Calculated properties

Compound; Space group; measured; Functional; Remark; Enthalpy of formation [eV per atom]
Hg3Ga3Sb2AsTe3; #8; -; r2SCAN+SOC; doubtful: it includes the strain energy of another functional's geometry; -0.23
AgCuAl2S2Te2; C2; -; PET-OMAD-S+D3(BJ) (machine-learned potential); -; -0.46
Zn3Au4Sn; Im-3m; -; DFT-LDA; doubtful: it includes the strain energy of another functional's geometry; -0.07
Ir3Si; #140; formation enthalpy = -36.7 kcal/mol (298 K); MS1; -; -0.33
Sc3In2GaN6; P3m1; -; r2SCAN+D3(BJ); doubtful: it includes the strain energy of another functional's geometry; -1.10
Fe2Pd7; Fmmm; -; HSE; -; -0.34
Zn5HgS2Te4; P3m1; -; WC; doubtful: it includes the strain energy of another functional's geometry; -0.41
Ta3In3Al2; #189; -; r2SCAN+SOC; -; 0.08
La4Se3O4; #38; -; MACE-MPA-0 (machine-learned potential); -; -2.98
NbSi; Fm-3m; -; r²SCAN; -; -0.24
Rb2AuI; #123; -; BEEF-vdW; -; -1.06
SiGe3; #160; -; DFT-LDA; -; 0.01
CoNiCuGa2; #156; -; RPA@r2SCAN; -; -0.13
K3RbMgAs2; #160; -; r²SCAN; -; -0.54
Zr2MoAu; #123; -; MACE-MPA-0 (machine-learned potential); -; -0.32
B-tantala; -; Ta2O5 (phase not stated): formation enthalpy = -2020 kJ/mol, or -2.99 eV/atom; BEEF-vdW; -; -2.87
Hf2InN; #194; -; MACE-MPA-0 (machine-learned potential); -; -1.04
Zn3InAlSe6; R3; -; r2SCAN+D4; doubtful: it includes the strain energy of another functional's geometry; -0.84
MgIr2ZnGa2; #164; -; r²SCAN; -; -0.38
MgGeAsP; #24; -; DFT-LDA; -; -0.26
GaAl3Sb3As; Pm; -; GGA-PBEsol; -; -0.16
Ga3AlPBi3; #25; -; WC; doubtful: it includes the strain energy of another functional's geometry; -0.04
Y4GaSi3; #8; -; MACE-MPA-0 (machine-learned potential); -; -0.82
zirconium germanate (ZrGeO4); #119; -; r²SCAN; -; -2.69